Compound & Symmetry & Functional & Result & measured \\
\hline
tetragonal Zr$_2$GeAsTe$_2$ & P$\bar{4}$m2, #115 & optB86b-vdW & crystal density 6.98 g/cm3; decomposition energy ΔE$_d$ (compound minus competing phases) 12 meV atom⁻¹; density of states at the Fermi energy 0.28 per eV per atom & - \\
pyrite-type CdO$_2$ & - & DFT (r2SCAN) & crystal density 6.39 g/cm3; cohesive energy E$_c$ 2.92 eV atom⁻¹ & - \\
Ca3V5O12 & R-3c & r2SCAN+U & crystal density 3.93 g/cm3; decomposition energy ΔE$_d$ (compound minus competing phases) -1 meV atom⁻¹ & - \\
tetragonal TiAg$_3$ & P4/nmm, #129 & DFT (PBEsol) & crystal density 9.27 g/cm3; decomposition energy ΔE$_d$ (compound minus competing phases) 1 meV atom⁻¹; density of states at the Fermi energy 0.34 per eV per atom & - \\
monoclinic Pd$_2$Al$_5$ & C2/c, #15 & DFT (r2SCAN) & crystal density 5.20 g/cm3; decomposition energy ΔE$_d$ (compound minus competing phases) 43 meV atom⁻¹; cohesive energy E$_c$ 4.27 eV atom⁻¹; density of states at the Fermi energy 0.21 per eV per atom & - \\
C14 Laves phase KAu2 & P63/mmc & DFT (r2SCAN) & crystal density 10.53 g/cm3; decomposition energy ΔE$_d$ (compound minus competing phases) -1 meV atom⁻¹; cohesive energy E$_c$ 2.90 eV atom⁻¹; density of states at the Fermi energy 0.22 per eV per atom & - \\
tetragonal Fe$_3$Co & P4/mmm, #123 & DFT (r2SCAN) & crystal density 8.21 g/cm3; decomposition energy ΔE$_d$ (compound minus competing phases) 5 meV atom⁻¹; cohesive energy E$_c$ 4.81 eV atom⁻¹; density of states at the Fermi energy 0.31 per eV per atom & - \\
orthorhombic NdGaTe$_2$ & Pmc2$_1$, #26 & r2SCAN+rVV10 & crystal density 6.51 g/cm3; decomposition energy ΔE$_d$ (compound minus competing phases) 64 meV atom⁻¹; density of states at the Fermi energy 0.15 per eV per atom & - \\
tetragonal CaIr$_2$Si & I4$_1$/amd, #141 & DFT (r2SCAN) & crystal density 10.41 g/cm3; decomposition energy ΔE$_d$ (compound minus competing phases) 12 meV atom⁻¹; cohesive energy E$_c$ 6.08 eV atom⁻¹; density of states at the Fermi energy 0.36 per eV per atom & - \\
monoclinic K$_3$MoCl$_6$ & P2$_1$/c, #14 & r2SCAN+U+rVV10 & crystal density 2.62 g/cm3; decomposition energy ΔE$_d$ (compound minus competing phases) -41 meV atom⁻¹ & - \\
cubic NdSb & Fm$\bar{3}$m, #225 & DFT (r2SCAN) & crystal density 6.74 g/cm3; density of states at the Fermi energy 0.112 per eV per atom & - \\
monoclinic CrTa$_2$S$_6$ & C2/m, #12 & r2SCAN+rVV10 & crystal density 5.64 g/cm3; decomposition energy ΔE$_d$ (compound minus competing phases) 10 meV atom⁻¹; cohesive energy E$_c$ 5.44 eV atom⁻¹; density of states at the Fermi energy 0.26 per eV per atom & - \\
Ti4MoC5 & R-3m & revTPSS & crystal density 5.73 g/cm3; density of states at the Fermi energy 0.23 per eV per atom & - \\
cubic RhCu$_7$ & Fm$\bar{3}$m, #225 & DFT (r2SCAN) & crystal density 9.62 g/cm3; decomposition energy ΔE$_d$ (compound minus competing phases) 2 meV atom⁻¹; cohesive energy E$_c$ 4.09 eV atom⁻¹; density of states at the Fermi energy 0.46 per eV per atom & - \\
WC & Fm-3m & DFT (r2SCAN) & crystal density 15.64 g/cm3; cohesive energy E$_c$ 7.48 eV atom⁻¹; density of states at the Fermi energy 0.498 per eV per atom & WC (P-6m2): density = 15.63 g/cm³ (given as specific gravity); WC (hexagonal, P-6m2): cohesive energy = 8.31 eV per atom (atomization energy from thermochemical data at 298 K) \\
YRe2 & P63/mmc & DFT (r2SCAN) & crystal density 13.75 g/cm3; decomposition energy ΔE$_d$ (compound minus competing phases) -174 meV atom⁻¹; cohesive energy E$_c$ 6.63 eV atom⁻¹; density of states at the Fermi energy 0.71 per eV per atom & - \\
wurtzite-stannite Cu$_2$CdGeS$_4$ & - & r2SCAN+rVV10 & crystal density 4.68 g/cm3; decomposition energy ΔE$_d$ (compound minus competing phases) -4 meV atom⁻¹; cohesive energy E$_c$ 3.76 eV atom⁻¹ & density = 4.6 g/cm³ (orthorhombic, calculated from X-ray cell) \\
Ca2AlNbO6 & P21/c & DFT (r2SCAN) & crystal density 4.45 g/cm3; decomposition energy ΔE$_d$ (compound minus competing phases) -25 meV atom⁻¹; cohesive energy E$_c$ 6.40 eV atom⁻¹ & - \\
ScPt2In2 & P-3m1 & r2SCAN+rVV10 & crystal density 11.16 g/cm3; decomposition energy ΔE$_d$ (compound minus competing phases) -6 meV atom⁻¹; cohesive energy E$_c$ 5.25 eV atom⁻¹; density of states at the Fermi energy 0.27 per eV per atom & - \\
orthorhombic Bi$_2$Te$_2$S & Pnma, #62 & r2SCAN+rVV10 & crystal density 7.51 g/cm3; decomposition energy ΔE$_d$ (compound minus competing phases) 60 meV atom⁻¹; cohesive energy E$_c$ 2.89 eV atom⁻¹ & Bi2Te2S (tetradymite, R-3m): density = 7.3 g/cm³ (natural mineral) \\
rhombohedral CaHfN$_2$ & R$\bar{3}$m, #166 & r2SCAN+rVV10 & crystal density 7.94 g/cm3; decomposition energy ΔE$_d$ (compound minus competing phases) -187 meV atom⁻¹; cohesive energy E$_c$ 6.51 eV atom⁻¹ & - \\
triclinic Yb$_2$Te$_5$O$_{13}$ & P$\bar{1}$, #2 & r2SCAN+D4 & crystal density 6.64 g/cm3; decomposition energy ΔE$_d$ (compound minus competing phases) -3 meV atom⁻¹ & - \\
wurtz-stannite Cu$_2$CdSiS$_4$ & - & DFT (r2SCAN) & crystal density 4.30 g/cm3; decomposition energy ΔE$_d$ (compound minus competing phases) -17 meV atom⁻¹; cohesive energy E$_c$ 3.81 eV atom⁻¹ & density = 4.27 g/cm³ (orthorhombic, X-ray density) \\
L21 Fe$_2$TaGa & - & DFT (r2SCAN) & crystal density 11.30 g/cm3; decomposition energy ΔE$_d$ (compound minus competing phases) 56 meV atom⁻¹; cohesive energy E$_c$ 5.18 eV atom⁻¹; density of states at the Fermi energy 0.40 per eV per atom & - \\